Simulation summary

The band of the O-H stretch of hydrogen-bonded OH bonded to Si (the lower in wavenumber of 2 such; one mode per cell) at the reacting site after the step Hf-O-H* + ZnEt2 → Hf-O-ZnEt* + C2H6 (earlier: HfCl4 binds at O-H and loses Cl as HCl, then H2O replaces the grafted group's Cl with OH, releasing HCl (three times)) on α-cristobalite SiO2(101) with 4.9 single silanols per nm² (1.6 nm² cell) was studied in rev-vdW-DF2 (remark: the product may have lower forms), where its mean length of the stretching bonds equals 1.012 Å.